According to HSE06, K4TlInCl6 [C2/m] (+0.5% biaxial strain in the (010) plane) has a unit cell dimension a of 7.861 Å, a b-axis length of 13.55 Å, a c lattice constant of 7.861 Å, a density of 2.896 g cm⁻³, an average distance from each atom to its closest neighbor of 3.177 Å and a minimum distance from Cl to its nearest neighbors of 3.164 Å. At the r2SCAN+rVV10 level, MgHgZn2S3Se [Cm] shows a m_h* (harmonic average over directions) of 0.387 m0. At the SCAN+rVV10 level, SrCaP4O8 [Cm, no. 8] (remark: doubtful: it includes the strain energy of another functional's geometry) shows a formation enthalpy of -2.25 eV atom⁻¹. At the HSE06 level, AuHg2GaS4 [I-42m] shows a calculated bandgap energy of 0.58 eV. According to HSE06, NiSiP2 [P-4m2, no. 115] (+1% (001) biaxial strain, out-of-plane dimension fixed) has a calculated bandgap energy of 0.00 eV. According to SevenNet-0 (machine-learned potential), Ru3Ag2Co7 [P3m1, no. 156] has an average volume per atom of 13.2 Å3/atom. At the WC level, In3Al2PSb4 [C2] (+1.5% biaxial strain in the (001) plane) (remark: doubtful: the gap is so narrow that the bands may be inverted) shows an electron effective mass m* of 0.03 m0. At the PBEsol level, scandium(III) sulfide (Sc2S3) [Fddd, no. 70] shows a m_h* (harmonic average over directions) of 0.425 m0. According to MACE-MPA-0 (machine-learned potential), Ba2Lu2O5 [Ima2, no. 46] (biaxial ε_∥ = +1.5%, (100) plane) has an E(ε) − E(0) of 3.365 meV/atom and a ⟨σ_∥⟩ (tension positive) of 1.951 GPa. According to PBEsol, InGaAl5As7 [R3m, no. 160] has a calculated smallest valence-to-conduction band gap at the same k-point of 0.671 eV. According to r2SCAN, vanadium monoxide (VO) [P6_3mc, no. 186] has a density of 5.521 g cm⁻³, an average distance from each atom to its closest neighbor of 1.907 Å, a unit cell dimension a of 2.731 Å, a c lattice constant of 6.231 Å and a closest interatomic contact involving vanadium of 1.907 Å. Experiment gives VO (Fm-3m) a density of 5.758 g/cm³. At the LDA level, V3Al [P6_3/mmc, no. 194] shows an electronic density of states near the Fermi level (within about 0.2 eV) of 1.610 states/eV per atom. According to PBEsol, Rb2MgCdF6 [Fm-3m, no. 225] has an average volume per atom of 15.1 Å3/atom. At the HISS level, Ti5Ru3 [P4/mmm, no. 123] shows a bulk modulus K of 209 GPa. At the PBEsol level, BaTi2SnO6 [P4/mmm] (remark: doubtful) shows an electron effective mass m* of 0.61 m0. At the r2SCAN level, K2GeBr4 [I4/mmm] shows an average volume per atom of 35.4 Å3/atom.